Simulation summary

compound  space group  case  theory  remark  result
H2HgNCl  Pmma  sheet, 2 layers  r2SCAN+D3(BJ)  -  electron affinity 6.2 eV
trirutile MgBi2O6  -  Cr substituting for Bi (CrBi), 1-in-8 replacement  vdW-DF2  -  net spin moment of the cell 0.927 μB; largest spin moment on one atom 0.819 μB
RhCo2Pt  I-4m2  (100) slab, 5.5 Å thick  HISS  -  net moment 1.5 μB per atom
ScPtGa  Pnma  Ti substituting for Sc (TiSc), 1-in-8 replacement  MACE-MPA-0 (machine-learned potential)  -  substitution energy 0.9 eV
TiSn2TaS8  P2/m  two-dimensional crystal, layer count 2  r2SCAN+D3(BJ)  doubtful  work function 5.8 eV
Y6In2CO  Fm-3m  N substituting for O, 1 in 4  r²SCAN  -  lattice constant a 9.694 Å; mean distance from the doped site to its 6 nearest neighbours 2.412 Å; change in volume per atom 0.376 %
ordered In0.4Al0.6N  I-4m2  P substituting for N (PN) (site 3 of 3), 1-in-25 replacement  HSE06  -  theoretical widest gap near the Fermi level 2.150 eV; theoretical gap between filled and empty levels 2.150 eV
delta-molybdenum mononitride  P63mc  Fe substituting for Mo (FeMo) (site 1 of 2), 1-in-16 replacement  r2SCAN+rVV10  -  density of states within about 0.4 eV of the Fermi level 0.382 states/eV per atom; spin polarisation near the Fermi level -2.83 %; net spin moment of the cell 2.03 μB; largest spin moment on one atom 2.962 μB
SnGe3Si9C  Cm  -  PET-OMat-S (machine-learned potential)  -  bulk modulus 79 GPa
Ca3Ag2Zn2P4  P-3m1  Y substituting for Ca (YCa) (next to 3 Ag, 6 P and 3 Zn), 1-in-9 replacement  PBEsol  -  density of states within about 0.4 eV of the Fermi level 0.218 states/eV per atom
HfNbCS  P-6m2  Ti substituting for Nb (TiNb), 1-in-8 replacement  PBEsol  -  density of states within about 0.4 eV of the Fermi level 0.341 states/eV per atom
ordered Hg0.8Zn0.2Se0.4Te0.6  R3m  -  Stillinger-Weber (force field)  without LO-TO splitting  top optical phonon 289 cm⁻¹
Cu2Sb2Se5  -  neutral Sb monovacancy (VSb) in a sheet, 36-atom simulation cell, with respect to the elemental phases  r2SCAN+SOC  doubtful: it includes the strain energy of another functional's geometry  defect formation energy 1.1 eV
artroeite (H2PbAlO2F3)  -  -  r²SCAN  -  theoretical widest gap near the Fermi level 5.046 eV; theoretical gap between filled and empty levels 5.046 eV
Ca4MgAg3  P4/mmm  neutral Ag monovacancy (VAg) (site 3 of 3), 32-atom simulation cell, with respect to the elemental phases  r2SCAN+SOC  doubtful: it includes the strain energy of another functional's geometry  defect formation energy 0.7 eV
Rh2Pd  P-3m1  (0001) surface, 6.6 Å film  HSE06  -  work function 4.9 eV
In2AlAs2Sb  Cm  (010) slab, 8.6 Å thick  HSE12  -  theoretical smallest direct gap 2.006 eV
ordered PtS0.5Se1.5  -  neutral Pt monovacancy (VPt) (next to 2 S and 4 Se) in a sheet, 24 atoms/cell  HSE06  -  height between the outermost atoms 3.299 Å; mean outward shift of the defect site's first shell of neighbours -0.112 Å; largest shift of a host atom 0.684 Å
Pd3Au8  C2/m  (100) slab, 8.6 Å thick  EAM (force field)  -  surface energy 1.3 J/m²
HfMoO4  Cmmm  neutral Mo monovacancy (VMo), 24 atoms/cell  r2SCAN+D3(BJ)-ATM  doubtful: the average over energy may be far from the value at the Fermi level itself, and can even change the other way  density of states within about 0.4 eV of the Fermi level 0.138 states/eV per atom; spin polarisation near the Fermi level 66.98 %
YRu2BP  Cmcm  -  PET-OMAD-S (machine-learned potential)  -  bulk modulus 189 GPa
Hf3TaSe8  P-3m1  neutral Se monovacancy (VSe) (site 3 of 4), 36-atom simulation cell, with respect to the elemental phases  rev-vdW-DF2  doubtful: it includes the strain energy of another functional's geometry  defect formation energy 3.8 eV
Sn4PtS8Se2  Cm  -  OFR2  doubtful  mean electron mass 0.91 electron masses
Sc2TiGa9  P4/mmm  Si substituting for Ga (SiGa) (site 4 of 4), 1-in-18 replacement  HSE06  -  substitution energy 0.6 eV
Ba2PdCuAl6  R-3m  -  WC  -  density of states within about 0.4 eV of the Fermi level 0.312 states/eV per atom
Hf2GaC  R-3m  -  HSE06  doubtful: it includes the strain energy of another functional's geometry  energy of formation -0.8 eV per atom
TiWN  I41md  (110) slab, 7.4 Å thick  v2-sregTM  -  work function 3.7 eV
CaZn2Sb2  Amm2  Si substituting for Sb (SiSb) (8-fold site), 1-in-12 replacement  HSE06  -  density of states within about 0.4 eV of the Fermi level 0.182 states/eV per atom
ordered Cd0.875Zn0.125S0.875Te0.125  R3m  neutral S monovacancy (VS) (site 6 of 7), 48 atoms/cell  r²SCAN  -  mean outward shift of the defect site's first shell of neighbours -0.301 Å; largest shift of a host atom 0.642 Å
Zr3O  P6322  Se substituting for O (SeO), 1-in-6 replacement  r²SCAN  -  density of states within about 0.4 eV of the Fermi level 0.645 states/eV per atom
ZrTiCSe  P-6m2  neutral interstitial N (N_i), 32-atom simulation cell, with respect to the elemental phases  PBEsol  -  defect formation energy 1.5 eV
SrRu2Ge2  I4/mmm  (101) slab, 4.0 Å thick  r²SCAN  -  mean distance to the nearest neighbour 2.515 Å; distance between the film's outermost nuclei 3.283 Å; shortest distance between two atoms 2.374 Å